Simulation summary

We ran r2SCAN on monoclinic K2AuCuSe2 (potassium gold copper selenide) (C2/m, #12) (+0.75% biaxial strain in the (010) plane) and found that its volume is 32 A^3/atom.

We ran r2SCAN on orthorhombic V3Re4Si (vanadium rhenium silicide) (Pmmm, #47) and found that its volume is 14 A^3/atom.

We ran r2SCAN on orthorhombic intermetallic WRh (Pmma, #51) and found that its volume is 15 A^3/atom.

We ran PET-OMat-S (machine-learned potential) on trigonal intermetallic NbTiCo10 (P312, #149) (at 1.5 GPa) and found that its volume is 12 A^3/atom.